First-principles data

Q: What does r²SCAN give for an O atom (bonded to 2 In and 1 Ga; to 2 In, 1 Ga and 1 Zn without the defect; 2.37 Å from the defect) at interstitial H (charge -1; as H on metal; nearest metals Zn at 1.6 Å, In at 1.8 Å, Ga at 2.5 Å, Zn at 3.0 Å and In at 3.2 Å) in amorphous InGaZnO4 (cooled at 270 K/ps) (remark: not checked against measurements; a learned potential made the glass; usually not the lowest form at this charge; without the cell's charged background, about 0.2 eV higher per unit of positive charge; with the core hole its sign may differ)?
A: The O 1s BE shift (initial state only) vs. mean O BE of the defect-free film is -0.11 eV and the initial-state contribution to the O 1s binding energy shift, referenced to the same atom with no defect present is -0.47 eV.

Q: What does transition-state theory on r²SCAN+rVV10 give for one NO molecule in Si₃₂C₁₆O₄₈H₃₂ supercell representing OSG (SiCOH) with one CH₂ bridge per three oxygen bridges (at the bottleneck of one simulation cell, within a ring of 7 Si and 7 O, centered 2.4 Å from the nearest atom of the unperturbed glass, shortest contact N···O 2.57 Å) (remark: not checked against measurements; the glass is a bond-switching model; the search can miss sites where the gas takes an electron or reacts; uncertain by an order of magnitude or more; a real film may be far more permeable)?
A: The log10 P at 25 °C for that cell (dilute-gas permeability P in mol/(m·s·Pa)) is -19.6, the log10 P at 200 °C for that cell (dilute-gas permeability P in mol/(m·s·Pa)) is -18.0 and the log10 P at 400 °C for that cell (dilute-gas permeability P in mol/(m·s·Pa)) is -17.1.

Q: What does r²SCAN+rVV10 give for a C atom (in C3H7Cl2Si; bonded to 2 H, C and Si) of reacted Si(nPr)Cl3 (split into C3H7Cl2Si (on O) and Cl (on Mo)) on Mo(110) surface with a 1/2 ML (2×1) oxygen overlayer in threefold sites (at a coverage of 0.89/nm²) (remark: other products may be lower)?
A: The smallest bond length d(C–H) is 1.09 Å, the maximum C–H bond length is 1.10 Å, the carbon–carbon bond length is 1.53 Å, the C–Si bond length is 1.85 Å and the height h above the top non-H atom of the adsorbate-free slab is 2.7 Å.

Q: What does RPBE//rev-vdW-DF2 give for the reaction Ti(NH2)F* → Ti(NH)F* + H* on N/Ti-terminated TiN(100) (remark: the barrier may be too low, as DFT didn't follow the whole path)?
A: The activation energy from the adsorbed reactant is 0.85 eV.

Q: What does r²SCAN give for w-GaN:Nd with Nd at 8.33% of cation sites (zero stress, single Ga₄₄Nd₄N₄₈ SQS, homogeneous polarization switching via the nonpolar h-BN-like phase) (remark: not checked against measurements)?
A: The barrier height for polarization switching is 435.9 meV per formula unit, the energy offset of the reversed-polarization state from the starting state, without dopant migration is 0.9 meV per formula unit and the spontaneous polarization Ps (half the switched charge along c) is 126.1 μC/cm2.

Task: estimate the GGA-PBEsol result for polar orthorhombic (Pca21) HfO2 with Si on 6.25% of the cation sites ((111) film at +1% biaxial strain, one quasi-random Hf30Si2O64 cell, single domain, axis 1 the long one and 3 along the polarization as counted from fluorite) (remark: not checked against measurements).
Answer: piezoelectric tensor element e33 -2.15 C/m², piezoelectric tensor element e31 -2.97 C/m², piezoelectric tensor element e32 -1.69 C/m², piezoelectric tensor element e15 -0.73 C/m² and piezoelectric tensor element e24 0.92 C/m²

Task: estimate the scalar-relativistic r²SCAN result for the isolated neutral Co–Rb diatomic system (lowest electronic state obtained, classical binary collision, repulsive part of the potential only, energy in the centre-of-mass frame) (remark: not checked against measurements).
Answer: momentum transfer cross-section σmt at a collision energy of 100 eV 3.68 Å², momentum transfer cross-section σmt at a collision energy of 300 eV 2.35 Å², momentum transfer cross-section σmt at a collision energy of 1000 eV 1.33 Å² and momentum transfer cross-section σmt at a collision energy of 3000 eV 0.677 Å²

Task: estimate the PBE0-D3(BJ)/SMD//B3LYP-D4 result for the aqueous cleavage of the Si-O bond of Si(OSi(OH)3)F2-OSi(OH)3 (a cluster model of SiO2) by HF (associative pathway, 3 additional explicit waters, etchant concentration 1 mol/L) (remark: this method missed its lab check).
Answer: activation free energy at 25 °C (largest rise from the reactants or any earlier minimum) 35.5 kJ mol⁻¹ and log10 of the per-bond transition state theory rate in s⁻¹ at 25 °C in 1 M etchant 6.6

Q: What does a collision-limit estimate on r²SCAN-D4//PBE0-D3(BJ) give for the gas-phase reaction SiFCl3 → SiCl3 + F (remark: not checked against measurements)?
A: The log10 k∞ (s⁻¹), upper bound, 200 °C is -51.2, the log10 k∞ (s⁻¹), upper bound, 300 °C is -39.2 and the log10 k∞ (s⁻¹), upper bound, 400 °C is -30.8.

Q: What does harmonic transition-state theory on r²SCAN+rVV10//rev-vdW-DF2 give for the reaction CNH2* → CNH* + H* on Ru(10-11) (remark: the same calculation in rev-vdW-DF2 missed its lab check on barriers)?
A: The log₁₀ of the forward rate constant kf (s⁻¹) at 200 °C is 2.4, the log₁₀ of the forward rate constant kf (s⁻¹) at 300 °C is 4.4, the log₁₀ of the forward rate constant kf (s⁻¹) at 400 °C is 5.8 and the log10 kb (s⁻¹ per site, unit coverages) at 300 °C is 0.6.

Q: What does optB88-vdW//r²SCAN+rVV10 give for the reaction HfCl4 → HfCl3* + Cl* on F-terminated amorphous Al₂O₃ (7.2 F nm⁻²) (surface cell area 1.11 nm²) (remark: r2SCAN+rVV10 missed its lab check on barriers; an unconfirmed saddle; includes a rearrangement of the surface; one patch of a glass that a learned potential made; the slab has a lower form)?
A: The ΔE‡ (from the adsorbed state) is 0.20 eV.

Q: What does one-shot HSE06 on r²SCAN+rVV10 orbitals and geometries give for a slab model of the antipolar orthorhombic Pbca ZrO₂ (100) surface (free-standing, 6 cation layers) (orientation referred to a 10.1 Å × 5.3 Å × 5.1 Å cell, in-plane strain εxx = εyy = -3%, uncovered faces) (remark: not checked against measurements; the k-mesh can miss a band edge)?
A: The energy from the valence band maximum to the vacuum level (average of both surfaces) is 8.45 eV, the mean electron affinity of the two faces is 3.29 eV and the computed band gap Eg (counting any surface states) is 5.16 eV.